Simulation summary

formula & space group & case & functional & volume per atom [Å^3/atom] \\
\hline
Ga4Al2PSb5 & R3 & -1.5% (10-10) biaxial strain & HSE06 & 27 \\